With PET-OMAD-S (machine-learned potential), we obtain for Ir3Rh2Cu2 (Imm2) a B0 of 278 GPa.
Calculations on Bi3SbGe2O10 (P1) with MACE-MPA-0+D3(BJ) (machine-learned potential) yield a B0 of 63 GPa.
With DFT-PBEsol, we obtain for Zr8NO2 (P-3m1) a B0 of 132 GPa.
Calculations on Mg2HgZnS4 (I-42m) with PET-OMat-S+D3(BJ) (machine-learned potential) yield a B0 of 62 GPa.
Experimentally, VN (B1, Fm-3m) has a bulk modulus of 268 GPa (film on MgO substrate, may not reflect bulk value). With DFT-r2SCAN, we obtain for WC-type VN (P-6m2) a B0 of 357 GPa.
With MACE-MPA-0 (machine-learned potential), we obtain for BaSnS3 (C2/m) a B0 of 27 GPa.
Calculations on ReIr4 (I4/m) with DFT-PBEsol yield a B0 of 389 GPa.
With PET-MAD-S 1.6 (machine-learned potential), we obtain for SrZn2AlSi (I4mm) a B0 of 62 GPa.
Calculations on Ta5Te4 (I4/m) with DFT-PBEsol yield a B0 of 102 GPa.
Calculations on FrK2H3 (P-3m1) with DFT-PBEsol yield a B0 of 13 GPa.
Calculations on Rh2CoSe6 (C2/m) with DFT-PBEsol yield a B0 of 111 GPa.
Calculations on LaPtNi2Pd2 (Cmmm) with DFT-PBEsol yield a B0 of 163 GPa.
With PET-OMAD-S (machine-learned potential), we obtain for CuAsSe2 (Pna21) (remark: doubtful: it relaxed to a cell whose proportions differ from the given one's by over 8%) a B0 of 41 GPa.
With PET-OMat-S (machine-learned potential), we obtain for Ru2CoAl2 (I4/mmm) a B0 of 173 GPa.
Calculations on AgPt3Au4Al8 (P1) with PET-OMat-S (machine-learned potential) yield a B0 of 110 GPa.
With DFT-PBEsol, we obtain for Y2PdGa2 (C2/m) a B0 of 89 GPa.
Calculations on BaZrNb2O8 (P-3m1) with MACE-MPA-0 (machine-learned potential) yield a B0 of 64 GPa.
Calculations on Co4Pd3Ni3 (P3m1) with SevenNet-l3i5 (machine-learned potential) yield a B0 of 195 GPa.
With MEAM (force field), we obtain for TiNi4Al5 (P4/mmm) (remark: doubtful: it relaxed to a cell whose proportions differ from the given one's by over 8%) a B0 of 154 GPa.
With DFT-PBEsol, we obtain for In2GaSb3 (C2/m) a B0 of 46 GPa.
Calculations on CaGa2As2O7 (R32) with HISS yield a B0 of 73 GPa.
Calculations on Ga2Al2PSb3 (Pmm2) with DFT-PBEsol yield a B0 of 59 GPa.
With MACE-MPA-0 (machine-learned potential), we obtain for HfCrAs (P-62m) (remark: doubtful: it relaxed to a cell whose proportions differ from the given one's by over 8%) a B0 of 160 GPa.
With DFT-PBEsol, we obtain for LaTiSb2 (P4/nmm) a B0 of 76 GPa.
Calculations on Sr2PbF6 (Immm) with PET-MAD-S 1.6 (machine-learned potential) yield a B0 of 74 GPa.
Calculations on Ta4Re2MoIr (Pmmm) with DFT-r2SCAN yield a B0 of 281 GPa.
With EAM (force field), we obtain for Mo2Al (P-3m1) a B0 of 145 GPa.
With r²SCAN+rVV10, we obtain for MnPt2O6 (P-31m) a B0 of 88 GPa.
Calculations on Ca2MgS3 (Immm) with WC yield a B0 of 65 GPa.
Calculations on Co3NiCu6 (C2) with EAM (force field) yield a B0 of 131 GPa.
Calculations on Sc2Pd3Sn2 (R3m) with PET-OMat-S (machine-learned potential) yield a B0 of 102 GPa.
Calculations on LaNi2SbN (Cmcm) with DFT-PBEsol yield a B0 of 133 GPa.